Within the RPA on the spins' coupling (on r2SCAN+U's orbitals), rhombohedral Rh3FeSr6O12 (R32, no. 155) (remark: too small to rank the orders) is found to have an E_AFM − EFM (RPA) of 0.0 meV per magnetic atom.

MnSb2O6 (P-31m) was studied in the RPA on the spins' coupling (on r2SCAN+U's orbitals) (remark: too small to rank the orders), where its E_AFM − EFM (RPA) equals -2 meV per magnetic atom.

Within the RPA on the spins' coupling (on r2SCAN+U's orbitals), cubic V2TiO4 (Fd-3m, no. 227) is found to have an E_AFM − EFM (RPA) of -202 meV per magnetic atom.

Within the RPA on the spins' coupling (on r2SCAN+U's orbitals), rhombohedral MoGaF6 (R-3, no. 148) (remark: too small to rank the orders) is found to have an E_AFM − EFM (RPA) of -1 meV per magnetic atom.

Within the RPA on the spins' coupling (on r2SCAN+U's orbitals), monoclinic Ag2Mn2FeP3O12 (C2, no. 5) is found to have an E_AFM − EFM (RPA) of -9 meV per magnetic atom.

pyroxene NiCaGe2O6 was studied in the RPA on the spins' coupling (on r2SCAN+U's orbitals) (remark: too small to rank the orders), where its E_AFM − EFM (RPA) equals -2 meV per magnetic atom.

Ti2V4O9 (P-3c1) was studied in the RPA on the spins' coupling (on r2SCAN+U's orbitals), where its E_AFM − EFM (RPA) equals -92 meV per magnetic atom.

Within the RPA on the spins' coupling (on r2SCAN+U's orbitals), triclinic Co4K10O9 (P1, no. 1) is found to have an E_AFM − EFM (RPA) of -45 meV per magnetic atom.

Within the RPA on the spins' coupling (on r2SCAN+U's orbitals), CsK2CoO2 (I4/mmm) (remark: too small to rank the orders) is found to have an E_AFM − EFM (RPA) of -3 meV per magnetic atom.

Within the RPA on the spins' coupling (on r2SCAN+U's orbitals), rhombohedral MnSnB2O6 (R-3, no. 148) (remark: too small to rank the orders) is found to have an E_AFM − EFM (RPA) of 0.0 meV per magnetic atom.

monoclinic CrLi2O3 (C2/c, no. 15) was studied in the RPA on the spins' coupling (on r2SCAN+U's orbitals) (remark: too small to rank the orders), where its E_AFM − EFM (RPA) equals -2 meV per magnetic atom.

Within the RPA on the spins' coupling (on r2SCAN+U's orbitals), monoclinic Fe5Ni2Li5O12 (C2, no. 5) is found to have an E_AFM − EFM (RPA) of -66 meV per magnetic atom.

tetragonal Ga2MnS4 (I-4, no. 82) was studied in the RPA on the spins' coupling (on r2SCAN+U's orbitals) (remark: too small to rank the orders), where its E_AFM − EFM (RPA) equals -2 meV per magnetic atom.

monoclinic MnRb3O3 (P2_1/c, no. 14) was studied in the RPA on the spins' coupling (on r2SCAN+U's orbitals), where its E_AFM − EFM (RPA) equals -38 meV per magnetic atom.

rhombohedral FeBiO3 was studied in the RPA on the spins' coupling (on r2SCAN+U's orbitals), where its E_AFM − EFM (RPA) equals -190 meV per magnetic atom and its J_RPA for the M–X–M superexchange path equals -31.7 meV.

trirutile-type MoLi2F6 was studied in the RPA on the spins' coupling (on r2SCAN+U's orbitals) (remark: too small to rank the orders), where its E_AFM − EFM (RPA) equals 0.0 meV per magnetic atom.